Calculated properties

r2SCAN meta-GGA predicts that a Ga atom (bonded to 4 O; 3.61 Å from the defect) at an O vacancy (charge 0; the missing O was bonded to 1 In and 2 Zn; nearest metals In at 2.0 Å, Zn at 2.2 Å, Zn at 2.6 Å, Ga at 3.1 Å and Ga at 3.3 Å) in InGaZnO₄ in a low-density amorphous state at 4.75 g/cm³ (remark: such values missed their lab check; a learned potential made the glass; includes a lasting rearrangement of the glass) has a nuclear quadrupole coupling constant C_Q of ⁷¹Ga of 19.2 MHz and an EFG asymmetry parameter η of 0.68.
transition-state theory on optB88-vdW//r2SCAN+rVV10 predicts that the reaction [C11H19O2]* + HfCp(NMe2)3 → NMe2* + [C11H19O2]Hf(C5H5)(NMe2)2* (HfCp(NMe2)3 = (cyclopentadienyl)tris(dimethylamido)hafnium) at a full inhibitor layer of 2,2,6,6-tetramethyl-3,5-heptanedione (enol) (bound by Hthd + OH* → C11H19O2* + H2O; 1.4 per nm²), less one molecule per cell, on amorphous SiO₂ film surface with an areal OH density of 4.1/nm² (lateral cell area 1.45 nm², under 10 Pa of gas) (remark: not checked against measurements; an unconfirmed saddle; one patch of a glass that a learned potential made; the slab has a lower form; with estimated vibrations) has a log10[k(250 °C)/s⁻¹] for the adsorbed precursor state reacting of -19.5.